Computed values

With harmonic transition-state theory on r2SCAN+rVV10//rev-vdW-DF2, we obtain for the reaction SiBr4* → SiBr3* + Br* on Si-terminated TaSi2(10-12) (remark: the same calculation in rev-vdW-DF2 missed its lab check on barriers) a log10 k_f(200 °C) in s⁻¹ of 8.2, a log10 k_f(300 °C) in s⁻¹ of 9.0, a log10 k_f(400 °C) in s⁻¹ of 9.5, a log10 of the backward rate constant in site⁻¹ s⁻¹ at 300 °C and unit coverages of -3.3 and a log10 of the reaction probability per gas-surface collision at 300 °C of -3.4. With harmonic transition-state theory on r2SCAN+rVV10//rev-vdW-DF2, we obtain for the reaction Ti(N(CH3)2)2Cl* + Al(CH3)3Cl* → Ti(N(CH3)2)2(CH3)Cl* + Al(CH3)2Cl* on Al-terminated γ-TiAl(110) (remark: the same calculation in rev-vdW-DF2 missed its lab check on barriers; a lower minimum lies just before the saddle; only an estimate, as no saddle converged; the slab's lower magnetic state isn't used) a log₁₀(k_1/s⁻¹), forward step, per site with θ = 1 for each adsorbed reactant, T = 200 °C of -5.8, a log₁₀(k_1/s⁻¹), forward step, per site with θ = 1 for each adsorbed reactant, T = 300 °C of -2.7 and a log₁₀(k_1/s⁻¹), forward step, per site with θ = 1 for each adsorbed reactant, T = 400 °C of -0.5. Calculations on the reaction Al(dmap)I2* → Al(dmap)I* + I* on Al/Ni-terminated NiAl(110) (dmap: 1-dimethylamino-2-propoxide) with harmonic transition-state theory on r2SCAN+rVV10//rev-vdW-DF2 (remark: the same calculation in rev-vdW-DF2 missed its lab check on barriers; a bond is so stretched that an adsorbate may be little more than its pieces; the barrier may be far too high, as the path may not begin at the reactant's lowest pose; the path may not begin at the reactant's pose; no saddle was found on the path) yield a log10 k_f(200 °C) in s⁻¹ of 3.9, a log10 k_f(300 °C) in s⁻¹ of 5.6 and a log10 k_f(400 °C) in s⁻¹ of 6.8. Calculations on the reaction AlCl3I* → AlCl2I* + Cl* on Al-terminated Al3Ta(110) with harmonic transition-state theory on rev-vdW-DF2 (remark: this method missed its lab check on barriers) yield a log10 k_f(200 °C) in s⁻¹ of 5.4, a log10 k_f(300 °C) in s⁻¹ of 6.7, a log10 k_f(400 °C) in s⁻¹ of 7.6 and a log10 of the backward rate constant in site⁻¹ s⁻¹ at 300 °C and unit coverages of -0.6. With harmonic transition-state theory on RPBE//rev-vdW-DF2, we obtain for the reaction Ti(CH3NCH2)(N(CH3)2)3* → Ti(N(CH3)2)3* + CH3NCH2* on Al-terminated Al3Ti(110) (remark: the barrier may be too low, as DFT didn't follow the whole path) a log10 k_f(200 °C) in s⁻¹ of 3.5, a log10 k_f(300 °C) in s⁻¹ of 5.0, a log10 k_f(400 °C) in s⁻¹ of 6.1 and a log10 of the backward rate constant in site⁻¹ s⁻¹ at 300 °C and unit coverages of 0.7. With harmonic transition-state theory on rev-vdW-DF2, we obtain for scission of surface-bound CHCHO into surface-bound HCO and CH on Ru(101̄1) (remark: this method missed its lab check on barriers) a log10 k_f(200 °C) in s⁻¹ of 7.3, a log10 k_f(300 °C) in s⁻¹ of 8.4, a log10 k_f(400 °C) in s⁻¹ of 9.2 and a log10 of the backward rate constant in site⁻¹ s⁻¹ at 300 °C and unit coverages of -0.3. Calculations on bond scission in SiH₂I₂* yielding SiH₂I* + I* on Si-terminated TiSi(210) (axes chosen so that b < c < a) with harmonic transition-state theory on optB88-vdW//rev-vdW-DF2 (remark: the same calculation in rev-vdW-DF2 missed its lab check on barriers; it probably has a faster way to split; no saddle, as the path falls straight to the products) yield a log10 k_f(200 °C) in s⁻¹ of 13.0, a log10 k_f(300 °C) in s⁻¹ of 12.9, a log10 k_f(400 °C) in s⁻¹ of 12.9, a log10 of the backward rate constant in site⁻¹ s⁻¹ at 300 °C and unit coverages of 9.6 and a log10 of the reaction probability per gas-surface collision at 300 °C of 0.0. With harmonic transition-state theory on optB88-vdW//rev-vdW-DF2, we obtain for the bond scission of adsorbed RhF₄ that gives RhF₃* and F* on rhodium (111) (remark: the same calculation in rev-vdW-DF2 missed its lab check on barriers) a log10 k_f(200 °C) in s⁻¹ of 6.1, a log10 k_f(300 °C) in s⁻¹ of 7.4, a log10 k_f(400 °C) in s⁻¹ of 8.3 and a log10 of the backward rate constant in site⁻¹ s⁻¹ at 300 °C and unit coverages of 8.7.